First-principles data

Sn on the Ag site in L12 Pt3Ag (1 in 8) was studied in PBEsol, where its density of states within about 0.4 eV of the Fermi level equals 0.845 states/eV per atom.